{"formula": "Ag2GaAlO4", "sg": "P-3m1", "xc": "r²SCAN", "E_f [eV/atom]": -1.79}
{"formula": "Ba2S3", "sg": "I41md", "xc": "r2SCAN+rVV10", "E_f [eV/atom]": -1.96}
{"formula": "Y3P2S", "sg": "Immm, no. 71", "xc": "r²SCAN", "E_f [eV/atom]": -2.08}
{"formula": "La3DyC8", "sg": "P4/mmm, no. 123", "xc": "r²SCAN", "E_f [eV/atom]": -0.31}
{"formula": "GaSiO3", "sg": "P-31m, no. 162", "xc": "r2SCAN+rVV10", "E_f [eV/atom]": -2.50}
{"formula": "Ca2Cu3Zn2", "sg": "Cmcm, no. 63", "xc": "r2SCAN+rVV10", "E_f [eV/atom]": -0.14}
{"formula": "ordered In0.25Ga0.75Sb", "sg": "P-43m, no. 215", "xc": "r2SCAN+rVV10", "E_f [eV/atom]": -0.19}
{"formula": "ordered TaW2.5Mo2.5", "sg": "C2/m, no. 12", "xc": "r²SCAN", "E_f [eV/atom]": -0.07}
{"formula": "CuHg2InS4", "sg": "Pmn21, no. 31", "xc": "r2SCAN+rVV10", "E_f [eV/atom]": -0.42}
{"formula": "Zr4ON", "sg": "I41md", "xc": "r²SCAN", "E_f [eV/atom]": -1.67}
{"formula": "Ni9GaB8", "sg": "Cmcm, no. 63", "xc": "r²SCAN", "E_f [eV/atom]": -0.24}
{"formula": "Y4HfN5", "sg": "I4, no. 79", "xc": "r²SCAN", "E_f [eV/atom]": -1.97}
{"formula": "Sc2CdO", "sg": "R-3m, no. 166", "xc": "r²SCAN", "E_f [eV/atom]": -1.68}
{"formula": "wurtzite-derived MnGeN2", "xc": "r2SCANh", "E_f [eV/atom]": -0.46}
{"formula": "Bi24TiSb7Te48", "sg": "Cm, no. 8", "xc": "r2SCAN+rVV10", "E_f [eV/atom]": -0.20}
{"formula": "Hf5Ti3N", "sg": "P63/mcm, no. 193", "case": "NM calculation", "xc": "r²SCAN", "E_f [eV/atom]": -0.20}